First-principles data

Calculations on AcSr4AsSe4 (#87) with HSE06 hybrid DFT yield a theoretical smallest valence-to-conduction band separation at the same k-point of 1.52 eV and a theoretical band gap including spin-orbit coupling of 1.51 eV.
With r2SCAN meta-GGA, we obtain for Au6W7Ta8 (#69) a theoretical density of 18.30 g/cm3, an energy relative to competing phases of 30 meV/atom, an atomisation energy per atom of 6.75 eV per atom and a DOS(EF) of 0.46 per eV per atom.
Calculations on AlCuI4 (#218) with r²SCAN+rVV10 yield a mean atomic volume of 46 Å³/atom.
With r2SCAN meta-GGA, we obtain for Pb2PO4I (#14) a magnetic moment of 0.0 μB per atom.
Calculations on MoBa3N4 (#61) with HSE06 hybrid DFT yield a theoretical smallest valence-to-conduction band separation at the same k-point of 2.80 eV.
Calculations on the V7Ti5Ge8C8 (0001) surface (#164) (slab: large) with r2SCAN meta-GGA yield a ΔE_F* (r2SCAN) of -0.58 eV.
Calculations on Al3TlN4 (#31) with r2SCAN meta-GGA yield a ΔHf of -1.0 eV per atom.
With RPBE, we obtain for the Pb4Pt3Pd (10-10) surface (#164) (slab: large) a DFT-RPBE adsorption energy E_ads of H of -0.24 eV, a DFT-RPBE adsorption energy E_ads of S of -0.19 eV and a hydrogen adsorption energy minus sulfur adsorption energy calculated with the RPBE functional of -0.05 eV.
Calculations on Ti16Sr15GeO48 (#42) with r2SCAN meta-GGA yield a theoretical E_gap of 2.1 eV.
With r²SCAN+rVV10, we obtain for Ag3PtK2 (#194) a mean atomic volume of 22 Å³/atom.
Calculations on the InZnY3CaSe8 (0001) surface (#160) with r²SCAN+rVV10 yield a surface energy σ of 0.5 J/m².
With r²SCAN+rVV10, we obtain for Pd3Cu2Au4Sn (Cmmm) a theoretical density of 14.40 g/cm3, an energy relative to competing phases of 28 meV/atom, an atomisation energy per atom of 4.24 eV per atom and a DOS(EF) of 0.26 per eV per atom.
Calculations on Nb10O23 (#2) with r2SCAN meta-GGA yield a mean atomic volume of 14 Å³/atom.
With r2SCAN meta-GGA, we obtain for Ni7Zr2 (#12) a mean formation energy of a set of vacancies of 1.83 eV.
With r2SCAN meta-GGA, we obtain for Zr2CO (I41/amd) a theoretical E_gap of 0.0 eV.
Calculations on RuHf31O64 (#1) with r2SCAN meta-GGA (remark: the magnetic order is undecided) yield a largest local moment of 1.13 μ_B and a magnetization of 0.02 T.